{"compound": "RbTlCoI4", "space_group": "P21/m", "method": "r²SCAN+U+rVV10", "average Bader volume per Rb atom [Å³]": 29.4, "average Bader volume per Tl atom [Å³]": 34.4, "average Bader volume per Co atom [Å³]": 15.2, "average Bader volume per I atom [Å³]": 50.6}
{"compound": "Pd3Cu2Zn", "space_group": "P4/mmm", "method": "r²SCAN", "average Bader volume per Pd atom [Å³]": 15.9, "average Bader volume per Cu atom [Å³]": 11.0, "average Bader volume per Zn atom [Å³]": 10.8}
{"compound": "SrAtF", "space_group": "P4/nmm", "method": "r²SCAN+rVV10", "average Bader volume per Sr atom [Å³]": 18.2, "average Bader volume per At atom [Å³]": 51.8, "average Bader volume per F atom [Å³]": 14.4}
{"compound": "BaNi5", "space_group": "P6/mmm", "method": "r²SCAN", "average Bader volume per Ba atom [Å³]": 21.4, "average Bader volume per Ni atom [Å³]": 13.6}
{"compound": "MoNi2Si2", "space_group": "P4/mbm", "method": "r²SCAN", "average Bader volume per Mo atom [Å³]": 14.6, "average Bader volume per Ni atom [Å³]": 11.2, "average Bader volume per Si atom [Å³]": 11.1}
{"compound": "Cr4O(PO4)2", "space_group": "P21/c", "method": "r²SCAN+U", "average Bader volume per Cr atom [Å³]": 11.2, "average Bader volume per P atom [Å³]": 2.8, "average Bader volume per O atom [Å³]": 13.7}
{"compound": "Sr6PdZn5", "space_group": "Cmmm", "method": "r²SCAN", "average Bader volume per Sr atom [Å³]": 21.5, "average Bader volume per Pd atom [Å³]": 38.0, "average Bader volume per Zn atom [Å³]": 35.0}
{"compound": "MnFe5Pt6", "space_group": "Cmmm", "method": "r²SCAN", "average Bader volume per Mn atom [Å³]": 9.9, "average Bader volume per Fe atom [Å³]": 10.0, "average Bader volume per Pt atom [Å³]": 18.1}
{"compound": "Au5ZnBi", "space_group": "P4/mmm", "method": "r²SCAN", "average Bader volume per Au atom [Å³]": 20.3, "average Bader volume per Zn atom [Å³]": 11.4, "average Bader volume per Bi atom [Å³]": 26.8}
{"compound": "CaAcPuO6", "space_group": "P-31c", "method": "r²SCAN+U", "average Bader volume per Ca atom [Å³]": 11.9, "average Bader volume per Ac atom [Å³]": 23.4, "average Bader volume per Pu atom [Å³]": 13.0, "average Bader volume per O atom [Å³]": 16.5}
{"compound": "MgCd2NpO6", "space_group": "P21/c", "method": "r²SCAN+U", "average Bader volume per Mg atom [Å³]": 4.7, "average Bader volume per Cd atom [Å³]": 14.1, "average Bader volume per Np atom [Å³]": 13.5, "average Bader volume per O atom [Å³]": 12.8}
{"compound": "Cr2Ni5Ir2", "space_group": "P-1", "method": "r²SCAN", "average Bader volume per Cr atom [Å³]": 9.7, "average Bader volume per Ni atom [Å³]": 10.9, "average Bader volume per Ir atom [Å³]": 16.6}